Computed values

Ba3AlSb3 (#64) / an optimally tuned hybrid (PBE-based, with a spin-orbit correction) / computed excess of the least direct gap over the band gap, by the optimally tuned hybrid 0.00 eV
Bi3S4Cl (#160) / an optimally tuned hybrid (PBE-based, with a spin-orbit correction) / computed excess of the least direct gap over the band gap, by the optimally tuned hybrid 0.06 eV